r2SCAN+rVV10 with HSE06 band edges gives an O-for-Cl substitution in AcCl3 (P63/m) a (2+/+) thermodynamic transition level above the valence band edge of 0.19 eV, a (2+/+) thermodynamic transition level below the conduction band edge of 6.18 eV, a (+/0) thermodynamic transition level above the valence band edge of 1.43 eV, a donor ionization energy (+/0) of 4.94 eV, an acceptor ionization energy (0/-) of 1.70 eV and a (0/-) thermodynamic transition level below the conduction band edge of 4.67 eV.
DFT-r2SCAN gives Ca6Zn16N (Im-3m) a volume of 17.8 Å³ per atom.
r2SCAN with HSE06 band edges predicts that antisite vanadium on the In sublattice in wolframite-type InVO4 (P2/c) (remark: further charges may be stable) has a spectral width of the emission at T = 300 K (h⁺ capture, initial q = +1) of 0.55 eV.
r2SCAN with HSE06 band edges gives Al on Ti's site in karrooite (MgTi2O5) (Cmcm) a (2+/+) thermodynamic transition level above the valence band edge of 0.75 eV, a (2+/+) thermodynamic transition level below the conduction band edge of 3.73 eV, a (+/-) thermodynamic transition level above the valence band edge of 1.18 eV and a (+/-) thermodynamic transition level below the conduction band edge of 3.30 eV.